Relaxed structures from a DFT study of the reaction O-H* + O-Cu(dmap)* → (O)2Cu* + Hdmap (later ligand exchange; following O-H* + Cu(dmap)2 → O-Cu(dmap)* + Hdmap; the grafted Cu is bonded to one O of the surface; dmap = 1-dimethylamino-2-propoxo) on amorphous SiO2 with 4.1 OH per nm²

They can include metastable forms and reference structures, such as a clean host or a free molecule. Learned potentials proposed many of the starting structures, and made any amorphous part.

A slab (C5CuH23NO61Si29, net moment 1 μB), relaxed in r2SCAN+rVV10 with the first 34 atoms held:
120
Lattice="12.0481 0 0 -0.1842 12.0409 0 0 0 27.5" pbc="T T F"
H 6.495 8.504 6
H 1.397 2.37 6.221
H 5.891 4.253 6.189
H 11.44 11.547 6.235
O 0.269 11.591 6.618
O 0.771 2.226 6.933
O 8.161 3.645 7.092
H 10.633 4.226 7.212
Si 6.606 3.958 7.436
Si 6.571 8.685 7.449
Si 0.771 0.764 7.654
O 7.192 10.182 7.743
H 2.94 4.14 7.884
Si 9.444 3.98 8.027
O 5.941 2.668 8.148
O 7.549 7.546 8.092
O 5.076 8.57 8.086
O 2.237 0.405 8.21
O 6.488 5.182 8.481
O 9.145 0.083 8.704
O 11.695 0.874 8.784
O 9.067 5.368 8.81
O 3.884 10.753 8.875
O 9.703 2.679 8.951
Si 7.654 6.183 8.968
Si 7.948 10.878 9
Si 3.326 0.06 9.347
Si 10.2 1.178 9.301
Si 4.285 9.267 9.312
O 8.806 9.659 9.647
O 2.968 8.441 9.835
O 6.863 11.426 10.101
O 5.329 9.28 10.562
O 2.308 11.819 10.685
Si 3.027 4.297 9.33
O 3.031 5.893 9.456
O 4.469 1.164 9.659
Si 5.367 2.51 9.664
O 4.394 3.747 9.993
O 1.822 3.595 10.158
O 7.315 6.418 10.533
Si 2.852 7.019 10.57
O 6.544 2.604 10.785
O 10.356 1.099 10.902
Si 9.192 9.469 11.218
O 1.404 6.772 11.262
O 11.741 3.286 11.535
O 10.672 10 11.52
O 4.129 7.031 11.585
O 9.05 3.186 11.749
Si 1.307 3.314 11.67
O 8.998 7.954 11.711
Si 7.107 11.494 11.703
Si 10.462 2.376 11.904
Si 4.965 8.402 11.913
Si 7.622 2.436 11.984
Si 7.658 7.071 11.966
Si 2.003 0.278 12.143
O 7.974 0.86 12.056
O 8.163 10.35 12.101
O 1.954 1.916 12.222
O 0.323 11.791 12.383
O 6.407 7.983 12.493
O 1.707 4.576 12.648
Si 1.17 6.125 12.738
O 5.855 11.334 12.713
Si 11.395 10.6 12.836
O 3.984 9.259 12.862
O 7.942 6.019 13.151
O 11.717 6.141 13.343
O 2.759 11.616 13.267
O 10.729 1.863 13.401
O 0.19 9.351 13.424
O 7.116 2.801 13.473
O 1.959 7.196 13.69
O 10.302 11.273 13.859
Si 3.373 10.278 13.965
H 3.935 4.146 14.304
Si 1.155 8.459 14.38
Si 5.955 11.301 14.363
Si 10.301 0.743 14.484
H 5.513 4.933 14.51
H 8.026 10.433 14.466
H 4.016 5.893 14.634
Si 8.275 6.395 14.718
O 9.718 7.152 14.734
C 4.477 4.921 14.846
O 6.243 0.766 14.908
O 8.779 1.122 14.89
Si 7.366 1.941 14.859
Si 11.21 6.557 14.862
O 2.292 9.486 14.886
O 7.15 10.307 14.851
O 4.58 10.701 14.937
H 7.097 8.304 15.111
O 7.146 7.365 15.342
O 0.17 7.719 15.433
H 2.494 2.74 15.543
O 8.466 5.075 15.614
O 11.283 0.753 15.761
H 7.854 4.304 15.793
O 11.256 5.274 15.845
H 10.364 4.928 16.018
O 7.115 2.929 16.088
H 2.345 5.119 16.24
H 11.399 1.557 16.271
N 4.425 4.642 16.293
Cu 5.314 2.87 16.586
C 2.662 2.967 16.613
H 6.122 5.808 16.74
C 3.022 4.436 16.767
H 4.584 6.665 16.89
H 0.551 3.212 16.995
O 3.735 2.214 17.117
C 5.089 5.706 17.059
H 1.2 1.565 17.306
C 1.396 2.634 17.383
H 3.006 4.679 17.831
H 5.051 5.459 18.119
H 1.528 2.878 18.439

A slab (C5CuH23NO61Si29, net moment 1 μB), relaxed in r2SCAN+rVV10 with the first 34 atoms held:
120
Lattice="12.0481 0 0 -0.1842 12.0409 0 0 0 27.5" pbc="T T F"
H 6.495 8.504 6
H 1.397 2.37 6.221
H 5.891 4.253 6.189
H 11.44 11.547 6.235
O 0.269 11.591 6.618
O 0.771 2.226 6.933
O 8.161 3.645 7.092
H 10.633 4.226 7.212
Si 6.606 3.958 7.436
Si 6.571 8.685 7.449
Si 0.771 0.764 7.654
O 7.192 10.182 7.743
H 2.94 4.14 7.884
Si 9.444 3.98 8.027
O 5.941 2.668 8.148
O 7.549 7.546 8.092
O 5.076 8.57 8.086
O 2.237 0.405 8.21
O 6.488 5.182 8.481
O 9.145 0.083 8.704
O 11.695 0.874 8.784
O 9.067 5.368 8.81
O 3.884 10.753 8.875
O 9.703 2.679 8.951
Si 7.654 6.183 8.968
Si 7.948 10.878 9
Si 3.326 0.06 9.347
Si 10.2 1.178 9.301
Si 4.285 9.267 9.312
O 8.806 9.659 9.647
O 2.968 8.441 9.835
O 6.863 11.426 10.101
O 5.329 9.28 10.562
O 2.308 11.819 10.685
Si 3.023 4.296 9.33
O 3.025 5.893 9.456
O 4.469 1.165 9.66
Si 5.366 2.512 9.663
O 4.39 3.747 9.992
O 1.817 3.594 10.158
O 7.317 6.423 10.532
Si 2.851 7.019 10.57
O 6.545 2.614 10.781
O 10.353 1.096 10.902
Si 9.189 9.473 11.22
O 1.403 6.777 11.263
O 11.74 3.276 11.542
O 10.667 10.015 11.521
O 4.131 7.028 11.582
Si 1.305 3.315 11.671
O 8.999 7.959 11.715
Si 7.103 11.494 11.704
O 9.051 3.181 11.763
Si 10.461 2.366 11.913
Si 4.965 8.399 11.912
O 7.965 0.862 12.048
Si 7.617 2.438 11.985
Si 7.66 7.071 11.968
Si 2.007 0.282 12.141
O 8.164 10.356 12.106
O 1.961 1.92 12.226
O 0.326 11.801 12.383
O 6.406 7.983 12.496
O 1.702 4.578 12.646
Si 1.165 6.127 12.737
O 5.852 11.328 12.715
Si 11.4 10.606 12.833
O 3.975 9.256 12.854
O 7.944 6.013 13.145
O 11.711 6.151 13.337
O 2.755 11.619 13.272
O 10.734 1.845 13.407
O 0.202 9.353 13.401
O 7.098 2.799 13.47
O 1.958 7.194 13.692
O 10.342 11.278 13.892
Si 3.369 10.273 13.959
H 3.876 3.887 14.351
Si 1.152 8.458 14.371
Si 5.945 11.299 14.366
Si 10.274 0.751 14.503
H 5.397 4.792 14.507
H 8.018 10.443 14.501
H 3.837 5.647 14.609
Si 8.278 6.359 14.719
O 9.713 7.133 14.743
O 8.731 1.073 14.844
O 6.203 0.77 14.901
Si 7.343 1.931 14.851
C 4.366 4.72 14.854
Si 11.211 6.556 14.864
O 2.282 9.492 14.884
O 7.135 10.309 14.865
O 4.572 10.69 14.936
H 7.078 8.247 15.13
O 7.137 7.308 15.358
O 0.157 7.737 15.425
O 8.49 5.029 15.588
H 2.56 2.444 15.685
H 7.871 4.272 15.794
O 11.311 5.281 15.848
O 11.067 0.929 15.893
H 12.016 0.812 15.951
H 10.452 4.861 16.011
O 7.119 2.909 16.091
N 4.349 4.501 16.313
H 2.239 4.837 16.266
C 2.706 2.734 16.745
Cu 5.347 2.801 16.669
H 5.968 5.806 16.656
C 2.968 4.231 16.817
H 4.374 6.551 16.825
C 4.956 5.641 17.014
H 0.567 2.816 17.108
O 3.826 2.083 17.286
H 1.35 1.27 17.538
C 1.463 2.357 17.53
H 2.947 4.526 17.868
H 4.968 5.439 18.084
H 1.57 2.675 18.569

A slab (C5CuH23NO61Si29, net moment 1 μB), relaxed in r2SCAN+rVV10 with the first 34 atoms held:
120
Lattice="12.0481 0 0 -0.1842 12.0409 0 0 0 27.5" pbc="T T F"
H 6.495 8.504 6
H 1.397 2.37 6.221
H 5.891 4.253 6.189
H 11.44 11.547 6.236
O 0.269 11.59 6.618
O 0.771 2.226 6.933
O 8.161 3.645 7.092
H 10.634 4.226 7.212
Si 6.606 3.958 7.436
Si 6.571 8.685 7.449
Si 0.771 0.764 7.654
O 7.192 10.182 7.744
H 2.94 4.14 7.884
Si 9.444 3.98 8.027
O 5.941 2.668 8.148
O 7.549 7.546 8.092
O 5.076 8.57 8.086
O 2.237 0.405 8.21
O 6.488 5.182 8.481
O 9.145 0.083 8.704
O 11.695 0.874 8.784
O 9.067 5.368 8.81
O 3.884 10.753 8.875
O 9.703 2.679 8.951
Si 7.654 6.183 8.968
Si 7.948 10.878 9
Si 3.326 0.06 9.346
Si 10.2 1.178 9.301
Si 4.285 9.267 9.312
O 8.806 9.659 9.647
O 2.968 8.441 9.835
O 6.863 11.426 10.101
O 5.329 9.28 10.562
O 2.308 11.819 10.685
Si 3.024 4.3 9.328
O 3.035 5.895 9.459
O 4.47 1.162 9.659
Si 5.366 2.51 9.666
O 4.387 3.742 9.995
O 1.808 3.606 10.146
O 7.314 6.423 10.532
Si 2.849 7.021 10.571
O 6.533 2.602 10.8
O 10.353 1.099 10.902
Si 9.188 9.466 11.218
O 1.397 6.784 11.255
O 11.723 3.29 11.524
O 10.664 10.013 11.509
O 4.125 7.034 11.589
Si 1.287 3.325 11.655
O 8.999 7.952 11.714
Si 7.105 11.488 11.705
O 9.039 3.179 11.769
Si 10.454 2.373 11.908
Si 4.964 8.402 11.914
O 7.984 0.849 12.042
Si 7.616 2.419 11.996
Si 7.659 7.067 11.97
Si 1.998 0.291 12.135
O 8.155 10.34 12.107
O 1.944 1.929 12.205
O 0.319 11.807 12.366
O 6.403 7.977 12.502
O 1.676 4.588 12.635
Si 1.147 6.141 12.73
O 5.858 11.341 12.724
Si 11.405 10.604 12.818
O 3.981 9.271 12.853
O 7.946 6.007 13.143
O 11.694 6.181 13.328
O 2.755 11.638 13.266
O 10.739 1.853 13.399
O 0.22 9.356 13.37
O 7.102 2.746 13.493
O 1.953 7.195 13.689
O 10.336 11.264 13.873
H 5.402 4.377 13.955
H 3.866 5.275 13.978
Si 3.366 10.289 13.953
H 4.207 2.365 14.329
Si 1.157 8.47 14.36
H 7.98 10.326 14.404
Si 5.955 11.28 14.376
Si 10.314 0.743 14.485
H 2.625 3.163 14.512
C 4.698 4.913 14.59
Si 8.299 6.314 14.722
O 9.702 7.149 14.747
O 8.774 1.044 14.871
Si 7.376 1.892 14.884
Si 11.209 6.586 14.862
O 2.283 9.504 14.874
O 7.128 10.258 14.851
O 4.563 10.708 14.938
O 6.244 0.733 14.951
C 3.528 2.841 15.036
H 5.198 5.764 15.05
H 7.032 8.121 15.224
O 7.125 7.179 15.422
O 0.147 7.777 15.415
O 8.607 4.96 15.519
N 4.196 4.011 15.639
O 11.307 0.953 15.743
H 3.26 2.121 15.808
H 7.991 4.212 15.762
O 11.351 5.324 15.853
H 10.514 4.848 15.977
O 7.22 2.897 16.105
H 2.319 4.92 16.077
H 11.154 0.468 16.555
C 3.281 4.733 16.571
H 3.758 5.689 16.804
Cu 5.602 3.323 16.886
H 2.523 3.04 17.66
C 3.155 3.924 17.853
O 4.446 3.524 18.237
H 1.498 5.054 18.662
C 2.503 4.741 18.955
H 3.107 5.625 19.169
H 2.433 4.145 19.864

A slab (C5CuH23NO61Si29, net moment 1 μB), relaxed in r2SCAN+rVV10 with the first 34 atoms held:
120
Lattice="12.0481 0 0 -0.1842 12.0409 0 0 0 27.5" pbc="T T F"
H 6.495 8.504 6
H 1.397 2.37 6.221
H 5.891 4.253 6.189
H 11.44 11.547 6.235
O 0.269 11.591 6.618
O 0.771 2.226 6.933
O 8.161 3.645 7.092
H 10.633 4.226 7.212
Si 6.606 3.958 7.436
Si 6.571 8.685 7.449
Si 0.771 0.764 7.654
O 7.192 10.182 7.743
H 2.94 4.14 7.884
Si 9.444 3.98 8.027
O 5.941 2.668 8.148
O 7.549 7.546 8.092
O 5.076 8.57 8.086
O 2.237 0.405 8.21
O 6.488 5.182 8.481
O 9.145 0.083 8.704
O 11.695 0.874 8.784
O 9.067 5.368 8.81
O 3.884 10.753 8.875
O 9.703 2.679 8.951
Si 7.654 6.183 8.968
Si 7.948 10.878 9
Si 3.326 0.06 9.347
Si 10.2 1.178 9.301
Si 4.285 9.267 9.312
O 8.806 9.659 9.647
O 2.968 8.441 9.835
O 6.863 11.426 10.101
O 5.329 9.28 10.562
O 2.308 11.819 10.685
Si 3.023 4.299 9.329
O 3.032 5.894 9.46
O 4.47 1.163 9.659
Si 5.366 2.51 9.665
O 4.388 3.743 9.994
O 1.809 3.603 10.148
O 7.312 6.421 10.532
Si 2.849 7.021 10.571
O 6.534 2.601 10.797
O 10.351 1.096 10.901
Si 9.19 9.465 11.218
O 1.398 6.785 11.258
O 11.723 3.285 11.527
O 10.667 10.005 11.512
O 4.124 7.034 11.589
Si 1.287 3.322 11.656
O 8.997 7.951 11.712
Si 7.106 11.486 11.705
O 9.038 3.179 11.766
Si 10.452 2.369 11.909
Si 4.963 8.404 11.915
O 7.981 0.849 12.048
Si 7.615 2.42 11.994
Si 7.656 7.068 11.969
Si 1.999 0.288 12.136
O 8.159 10.341 12.106
O 1.944 1.927 12.21
O 0.321 11.801 12.364
O 6.402 7.978 12.501
O 1.675 4.585 12.637
Si 1.148 6.14 12.731
O 5.86 11.337 12.725
Si 11.409 10.597 12.82
O 3.981 9.272 12.853
O 7.939 6.01 13.145
O 11.693 6.177 13.327
O 2.755 11.636 13.269
O 10.731 1.848 13.4
O 0.224 9.35 13.374
O 7.1 2.754 13.489
O 1.954 7.188 13.695
H 5.409 4.367 13.94
H 3.873 5.264 13.937
O 10.342 11.261 13.873
Si 3.367 10.288 13.957
H 4.215 2.356 14.385
Si 1.159 8.465 14.367
Si 5.959 11.281 14.377
Si 10.315 0.729 14.49
H 2.642 3.179 14.512
H 7.998 10.347 14.456
C 4.705 4.922 14.558
Si 8.289 6.335 14.721
O 9.697 7.16 14.738
O 6.254 0.736 14.947
O 8.787 1.079 14.886
Si 7.376 1.903 14.881
Si 11.201 6.587 14.857
O 2.288 9.497 14.878
O 7.127 10.259 14.859
O 4.565 10.711 14.938
H 5.204 5.787 14.993
C 3.532 2.866 15.064
H 7.035 8.152 15.228
O 7.118 7.206 15.414
O 0.147 7.764 15.416
O 8.588 4.985 15.535
N 4.203 4.05 15.634
O 11.293 0.78 15.774
H 7.974 4.228 15.759
O 11.3 5.309 15.84
H 3.245 2.178 15.858
H 10.423 4.908 15.973
O 7.214 2.913 16.097
H 2.326 4.965 16.058
H 11.225 1.522 16.378
C 3.294 4.799 16.549
H 3.766 5.766 16.744
Cu 5.611 3.384 16.883
H 2.545 3.146 17.706
C 3.183 4.034 17.86
O 4.476 3.641 18.239
H 1.542 5.189 18.663
C 2.552 4.887 18.945
H 3.159 5.777 19.118
H 2.502 4.322 19.874

A slab (CuH10O60Si29, net moment 1 μB), relaxed in r2SCAN+rVV10 with the first 34 atoms held:
100
Lattice="12.0481 0 0 -0.1842 12.0409 0 0 0 27.5" pbc="T T F"
H 6.495 8.504 6
H 1.397 2.37 6.221
H 5.891 4.253 6.189
H 11.44 11.547 6.235
O 0.269 11.591 6.618
O 0.771 2.226 6.933
O 8.161 3.645 7.092
H 10.633 4.226 7.212
Si 6.606 3.958 7.436
Si 6.571 8.685 7.449
Si 0.771 0.764 7.654
O 7.192 10.182 7.743
H 2.94 4.14 7.884
Si 9.444 3.98 8.027
O 5.941 2.668 8.148
O 7.549 7.546 8.092
O 5.076 8.57 8.086
O 2.237 0.405 8.21
O 6.488 5.182 8.481
O 9.145 0.083 8.704
O 11.695 0.874 8.784
O 9.067 5.368 8.81
O 3.884 10.753 8.875
O 9.703 2.679 8.951
Si 7.654 6.183 8.968
Si 7.948 10.878 9
Si 3.326 0.06 9.347
Si 10.2 1.178 9.301
Si 4.285 9.267 9.312
O 8.806 9.659 9.647
O 2.968 8.441 9.835
O 6.863 11.426 10.101
O 5.329 9.28 10.562
O 2.308 11.819 10.685
Si 3.003 4.291 9.332
O 2.997 5.888 9.461
O 4.472 1.163 9.658
Si 5.364 2.515 9.672
O 4.377 3.745 9.987
O 1.793 3.591 10.157
O 7.293 6.462 10.516
Si 2.849 7.019 10.572
O 6.518 2.62 10.825
O 10.331 1.096 10.904
Si 9.214 9.485 11.21
O 1.414 6.794 11.296
O 10.698 10.006 11.489
O 11.719 3.266 11.573
O 4.145 7.019 11.565
Si 1.29 3.309 11.676
O 9.004 7.972 11.714
Si 7.099 11.473 11.706
O 9.02 3.164 11.809
Si 10.437 2.352 11.936
Si 7.652 7.112 11.937
Si 4.954 8.4 11.907
Si 7.583 2.424 12.043
Si 2.019 0.284 12.146
O 7.926 0.848 12.078
O 8.194 10.364 12.099
O 1.956 1.917 12.218
O 0.343 11.789 12.387
O 6.392 7.973 12.526
O 1.699 4.572 12.643
O 5.858 11.234 12.709
Si 1.187 6.121 12.762
O 3.937 9.237 12.835
Si 11.429 10.581 12.814
O 7.958 5.991 13.052
O 0.232 9.315 13.348
O 2.787 11.627 13.265
O 10.707 1.801 13.417
O 11.73 6.149 13.37
O 7.083 2.744 13.554
O 1.971 7.177 13.736
O 10.35 11.214 13.869
Si 3.37 10.271 13.95
Si 1.169 8.467 14.368
H 8.023 10.284 14.444
Si 5.974 11.194 14.363
Si 10.289 0.674 14.497
Si 8.536 5.994 14.552
O 9.724 7.064 14.745
O 6.215 0.658 14.894
O 8.753 0.992 14.879
Si 7.338 1.81 14.906
Si 11.275 6.57 14.902
O 2.277 9.512 14.882
O 7.158 10.214 14.861
O 4.59 10.606 14.932
O 8.916 4.56 15.142
H 6.516 6.891 15.38
O 0.149 7.8 15.438
O 7.252 6.315 15.619
O 11.253 0.719 15.792
H 10.651 4.738 15.872
O 11.415 5.338 15.929
Cu 7.257 4.402 16.045
O 7.113 2.664 16.243
H 11.192 1.467 16.388

A slab (CuH10O60Si29, net moment 1 μB), relaxed in r2SCAN+rVV10 with the first 34 atoms held:
100
Lattice="12.0481 0 0 -0.1842 12.0409 0 0 0 27.5" pbc="T T F"
H 6.495 8.504 6
H 1.397 2.37 6.221
H 5.891 4.253 6.189
H 11.44 11.547 6.235
O 0.269 11.591 6.618
O 0.771 2.226 6.933
O 8.161 3.645 7.092
H 10.633 4.226 7.212
Si 6.606 3.958 7.436
Si 6.571 8.685 7.449
Si 0.771 0.764 7.654
O 7.192 10.182 7.743
H 2.94 4.14 7.884
Si 9.444 3.98 8.027
O 5.941 2.668 8.148
O 7.549 7.546 8.092
O 5.076 8.57 8.086
O 2.237 0.405 8.21
O 6.488 5.182 8.481
O 9.145 0.083 8.704
O 11.695 0.874 8.784
O 9.067 5.368 8.81
O 3.884 10.753 8.875
O 9.703 2.679 8.951
Si 7.654 6.183 8.968
Si 7.948 10.878 9
Si 3.326 0.06 9.347
Si 10.2 1.178 9.301
Si 4.285 9.267 9.312
O 8.806 9.659 9.647
O 2.968 8.441 9.835
O 6.863 11.426 10.101
O 5.329 9.28 10.562
O 2.308 11.819 10.685
Si 3.006 4.296 9.33
O 2.992 5.892 9.451
O 4.47 1.167 9.661
Si 5.361 2.521 9.671
O 4.381 3.755 9.984
O 1.805 3.588 10.16
O 7.341 6.387 10.554
Si 2.843 7.018 10.569
O 6.512 2.637 10.83
O 10.327 1.083 10.904
Si 9.209 9.471 11.212
O 1.406 6.788 11.284
O 11.726 3.255 11.547
O 10.701 9.979 11.494
O 4.138 7.014 11.56
Si 1.294 3.308 11.675
O 8.997 7.96 11.704
Si 7.107 11.479 11.697
O 9.035 3.177 11.758
Si 10.442 2.355 11.911
Si 4.951 8.392 11.899
Si 7.602 2.448 12.02
Si 7.658 7.081 11.978
Si 2.016 0.279 12.146
O 7.909 0.866 12.079
O 8.206 10.381 12.098
O 1.953 1.914 12.224
O 0.337 11.784 12.377
O 6.402 8.001 12.465
O 1.671 4.573 12.648
O 5.844 11.251 12.679
Si 1.17 6.128 12.755
O 3.94 9.238 12.828
Si 11.447 10.555 12.807
O 7.94 6.13 13.263
O 11.707 6.186 13.346
O 0.271 9.309 13.346
O 2.776 11.617 13.269
O 10.688 1.82 13.405
O 7.189 2.8 13.56
O 1.983 7.164 13.721
Si 3.368 10.258 13.947
O 10.375 11.196 13.871
Si 5.934 11.268 14.321
Si 1.193 8.446 14.374
Si 10.316 0.662 14.466
H 8.073 10.592 14.513
O 9.739 7.424 14.655
O 6.161 0.745 14.816
O 8.751 0.9 14.813
Si 7.383 1.787 14.847
Si 11.165 6.678 14.824
Si 8.248 6.774 14.752
O 2.298 9.494 14.894
O 7.193 10.383 14.852
O 4.597 10.626 14.917
H 7.123 8.743 15.083
O 7.113 7.78 15.247
O 0.173 7.773 15.431
O 11.263 0.757 15.768
O 11.064 5.388 15.792
O 8.344 5.678 15.948
H 11.363 1.603 16.208
O 7.284 2.567 16.245
H 10.19 5.311 16.203
Cu 7.423 4.278 16.299

A slab (CuH10O60Si29, net moment 1 μB), relaxed in r2SCAN+rVV10 with the first 34 atoms held:
100
Lattice="12.0481 0 0 -0.1842 12.0409 0 0 0 27.5" pbc="T T F"
H 6.495 8.504 6
H 1.397 2.37 6.221
H 5.891 4.253 6.189
H 11.44 11.547 6.236
O 0.269 11.59 6.618
O 0.771 2.226 6.933
O 8.161 3.645 7.092
H 10.634 4.226 7.212
Si 6.606 3.958 7.436
Si 6.571 8.685 7.449
Si 0.771 0.764 7.654
O 7.192 10.182 7.744
H 2.94 4.14 7.884
Si 9.444 3.98 8.027
O 5.941 2.668 8.148
O 7.549 7.546 8.092
O 5.076 8.57 8.086
O 2.237 0.405 8.21
O 6.488 5.182 8.481
O 9.145 0.083 8.704
O 11.695 0.874 8.784
O 9.067 5.368 8.81
O 3.884 10.753 8.875
O 9.703 2.679 8.951
Si 7.654 6.183 8.968
Si 7.948 10.878 9
Si 3.326 0.06 9.346
Si 10.2 1.178 9.301
Si 4.285 9.267 9.312
O 8.806 9.659 9.647
O 2.968 8.441 9.835
O 6.863 11.426 10.101
O 5.329 9.28 10.562
O 2.308 11.819 10.685
Si 3.003 4.29 9.332
O 2.997 5.888 9.461
O 4.472 1.163 9.658
Si 5.364 2.515 9.673
O 4.376 3.745 9.987
O 1.793 3.59 10.157
O 7.293 6.462 10.516
Si 2.849 7.019 10.572
O 6.518 2.62 10.826
O 10.332 1.096 10.904
Si 9.214 9.486 11.209
O 1.414 6.794 11.295
O 10.698 10.006 11.489
O 11.719 3.266 11.573
O 4.145 7.019 11.565
Si 1.29 3.309 11.676
O 9.004 7.972 11.714
Si 7.099 11.473 11.706
O 9.019 3.164 11.808
Si 10.436 2.352 11.935
Si 7.653 7.111 11.937
Si 4.954 8.4 11.908
Si 7.583 2.424 12.043
Si 2.019 0.284 12.145
O 7.926 0.848 12.078
O 8.194 10.364 12.098
O 1.956 1.917 12.217
O 0.343 11.789 12.387
O 6.392 7.972 12.526
O 1.7 4.573 12.642
O 5.858 11.235 12.709
Si 1.188 6.121 12.762
O 3.937 9.236 12.835
Si 11.428 10.582 12.815
O 7.96 5.99 13.051
O 0.231 9.316 13.35
O 2.786 11.627 13.264
O 10.706 1.803 13.417
O 11.73 6.149 13.369
O 7.084 2.744 13.554
O 1.971 7.177 13.736
O 10.35 11.216 13.87
Si 3.37 10.271 13.95
Si 1.168 8.467 14.368
H 8.025 10.287 14.45
Si 5.974 11.194 14.363
Si 10.289 0.676 14.498
Si 8.536 5.994 14.553
O 9.725 7.064 14.745
O 6.215 0.659 14.893
O 8.753 0.993 14.88
Si 7.338 1.811 14.906
Si 11.275 6.569 14.902
O 2.276 9.513 14.881
O 7.158 10.214 14.862
O 4.59 10.605 14.932
O 8.916 4.56 15.143
H 6.517 6.892 15.377
O 0.15 7.798 15.439
O 7.252 6.317 15.618
O 11.253 0.723 15.792
H 10.649 4.738 15.872
O 11.415 5.335 15.928
Cu 7.256 4.403 16.044
O 7.111 2.665 16.243
H 11.192 1.472 16.387

A slab (CuH10O60Si29, net moment 1 μB), relaxed in r2SCAN+rVV10 with the first 34 atoms held:
100
Lattice="12.0481 0 0 -0.1842 12.0409 0 0 0 27.5" pbc="T T F"
H 6.495 8.504 6
H 1.397 2.37 6.221
H 5.891 4.253 6.189
H 11.44 11.547 6.236
O 0.269 11.59 6.618
O 0.771 2.226 6.933
O 8.161 3.645 7.092
H 10.634 4.226 7.212
Si 6.606 3.958 7.436
Si 6.571 8.685 7.449
Si 0.771 0.764 7.654
O 7.192 10.182 7.744
H 2.94 4.14 7.884
Si 9.444 3.98 8.027
O 5.941 2.668 8.148
O 7.549 7.546 8.092
O 5.076 8.57 8.086
O 2.237 0.405 8.21
O 6.488 5.182 8.481
O 9.145 0.083 8.704
O 11.695 0.874 8.784
O 9.067 5.368 8.81
O 3.884 10.753 8.875
O 9.703 2.679 8.951
Si 7.654 6.183 8.968
Si 7.948 10.878 9
Si 3.326 0.06 9.346
Si 10.2 1.178 9.301
Si 4.285 9.267 9.312
O 8.806 9.659 9.647
O 2.968 8.441 9.835
O 6.863 11.426 10.101
O 5.329 9.28 10.562
O 2.308 11.819 10.685
Si 3.009 4.295 9.33
O 3.009 5.891 9.458
O 4.47 1.163 9.658
Si 5.362 2.514 9.667
O 4.378 3.744 9.989
O 1.797 3.602 10.158
O 7.307 6.463 10.516
Si 2.859 7.02 10.57
O 6.521 2.614 10.809
O 10.34 1.1 10.904
Si 9.197 9.475 11.214
O 1.417 6.793 11.284
O 10.675 10.019 11.491
O 11.72 3.281 11.558
O 4.145 7.023 11.572
Si 1.289 3.313 11.672
O 9.009 7.966 11.733
Si 7.092 11.48 11.706
O 9.02 3.164 11.782
Si 10.44 2.366 11.925
Si 4.972 8.395 11.915
Si 7.587 2.427 12.021
Si 7.666 7.079 11.959
Si 2.01 0.286 12.14
O 7.935 0.851 12.074
O 8.17 10.352 12.104
O 1.951 1.921 12.215
O 0.33 11.801 12.373
O 6.41 7.966 12.517
O 1.694 4.574 12.65
Si 1.183 6.125 12.745
O 5.844 11.271 12.708
O 3.96 9.239 12.848
Si 11.412 10.6 12.806
O 7.985 5.938 13.034
O 0.221 9.334 13.341
O 2.767 11.622 13.261
O 10.731 1.82 13.406
O 11.723 6.15 13.351
O 7.063 2.759 13.522
O 1.953 7.179 13.733
Si 3.373 10.275 13.949
O 10.345 11.236 13.874
H 7.904 10.15 14.243
Si 1.156 8.478 14.351
Si 5.96 11.239 14.363
Si 10.286 0.71 14.481
Si 8.537 5.782 14.547
O 9.208 4.293 14.638
O 9.702 6.891 14.848
O 6.2 0.707 14.899
O 8.748 1.024 14.859
Si 7.341 1.843 14.871
Si 11.271 6.552 14.882
O 2.27 9.512 14.875
O 7.18 10.31 14.856
O 4.571 10.661 14.937
H 9.948 4.2 15.254
O 0.119 7.811 15.415
O 7.355 5.945 15.635
O 11.252 0.929 15.764
O 11.463 5.286 15.896
Cu 6.724 4.388 16.111
O 7.131 2.703 16.222
H 0.288 5.067 16.224
H 11.151 0.346 16.517
